Simulation summary

Compound & Space group & Case & Functional & Mean isomer shift δ with respect to InSb [mm/s] \\
\hline
orthorhombic CaSb$_{3}$F$_{15}$ & P2$_{1}$2$_{1}$2$_{1}$ & recoil-free γ-ray resonance absorption by antimony-121 & DFT (r2SCAN) & 4.81 \\
orthorhombic Sc$_{5}$Sb$_{4}$Se & Immm & recoil-free γ-ray resonance absorption by antimony-121 & DFT (r2SCAN) & 1.40 \\
tetragonal Ag$_{2}$BaSb$_{2}$ & P4/nmm & recoil-free γ-ray resonance absorption by antimony-121 & r2SCAN+rVV10 & -0.31 \\
tetragonal GaPt$_{4}$La$_{2}$Sb$_{3}$ & P-4m2 & recoil-free γ-ray resonance absorption by antimony-121 & DFT (r2SCAN) & 2.01 \\
BaSbSe2F & P-1 & 121Sb Mössbauer spectrum & r2SCAN+rVV10 & -3.94 \\
orthorhombic MgSb$_{3}$ & Pmm2 & recoil-free γ-ray resonance absorption by antimony-121 & r2SCAN+rVV10 & -1.67 \\
MgNb2Co3Sb3 & Cc & 121Sb Mössbauer spectrum & DFT (r2SCAN) & 2.87 \\
monoclinic BiRh$_{2}$Zr$_{2}$Sb & Pm & recoil-free γ-ray resonance absorption by antimony-121 & DFT (r2SCAN) & 2.50 \\
tetragonal SnRh$_{4}$Ba$_{2}$Sb$_{3}$ & P-4m2 & recoil-free γ-ray resonance absorption by antimony-121 & DFT (r2SCAN) & 1.29 \\
SrRh6Sb4 & P-6m2 & 121Sb Mössbauer spectrum & DFT (r2SCAN) & 1.93 \\
Ti3Ni4Sb4 & I-42m & 121Sb Mössbauer spectrum & DFT (r2SCAN) & 2.26 \\
orthorhombic ZrSb & Cmcm & recoil-free γ-ray resonance absorption by antimony-121 & DFT (r2SCAN) & 1.04 \\
MgSb2 & Immm & 121Sb Mössbauer spectrum & r2SCAN+rVV10 & -1.81 \\
orthorhombic Rh$_{2}$VScSb$_{2}$ & Pmn2$_{1}$ & recoil-free γ-ray resonance absorption by antimony-121 & DFT (r2SCAN) & 2.39 \\
HfSb2 & P4/nmm & 121Sb Mössbauer spectrum & DFT (r2SCAN) & -0.13 \\
tetragonal AgCaSb$_{2}$ & P4/nmm & recoil-free γ-ray resonance absorption by antimony-121 & r2SCAN+rVV10 & -0.95 \\
monoclinic MoSb$_{2}$Se & P2$_{1}$/c & recoil-free γ-ray resonance absorption by antimony-121 & DFT (r2SCAN) & -1.57 \\
monoclinic Ga$_{2}$Ca$_{3}$Sb$_{4}$ & C2/c & recoil-free γ-ray resonance absorption by antimony-121 & r2SCAN+rVV10 & 0.87 \\
tetragonal CaSb$_{3}$O$_{4}$Br$_{3}$ & I4mm & recoil-free γ-ray resonance absorption by antimony-121 & r2SCAN+rVV10 & -7.17 \\
tetragonal Pd$_{4}$SrBa$_{2}$Sb$_{3}$ & P-4m2 & recoil-free γ-ray resonance absorption by antimony-121 & r2SCAN+rVV10 & 1.33 \\
tetragonal Rh$_{4}$ScCa$_{2}$Sb$_{3}$ & P-4m2 & recoil-free γ-ray resonance absorption by antimony-121 & DFT (r2SCAN) & 2.25 \\
monoclinic SbSeCl$_{9}$ & P2$_{1}$/m & recoil-free γ-ray resonance absorption by antimony-121 & r2SCAN+rVV10 & 4.61 \\
Ca3Pd7Sb4 & C2/m & 121Sb Mössbauer spectrum & DFT (r2SCAN) & 1.46 \\
tetragonal CuPd$_{3}$La$_{2}$Sb$_{4}$ & P-4m2 & recoil-free γ-ray resonance absorption by antimony-121 & DFT (r2SCAN) & 0.70 \\
orthorhombic La$_{4}$SrSb$_{5}$ & Immm & recoil-free γ-ray resonance absorption by antimony-121 & r2SCAN+rVV10 & 0.83 \\
WSb2S & C2/m & 121Sb Mössbauer spectrum & DFT (r2SCAN) & -1.57 \\
La4Ni3Sb8 & I-42m & 121Sb Mössbauer spectrum & r2SCAN+rVV10 & 0.06 \\
trigonal SbS & P-3m1 & recoil-free γ-ray resonance absorption by antimony-121 & r2SCAN+rVV10 & -6.19 \\
monoclinic HfScCa$_{2}$Sb$_{4}$ & P2/m & recoil-free γ-ray resonance absorption by antimony-121 & r2SCAN+rVV10 & 1.03 \\
tetragonal CuCeSb$_{2}$ & P4/nmm & recoil-free γ-ray resonance absorption by antimony-121 & DFT (r2SCAN) & 0.19 \\
rhombohedral AlGaSb$_{2}$ & R3m & recoil-free γ-ray resonance absorption by antimony-121 & r2SCAN+rVV10 & 1.10 \\
Sr2LaAl2Sb4 & C2/m & 121Sb Mössbauer spectrum & r2SCAN+rVV10 & 0.68 \\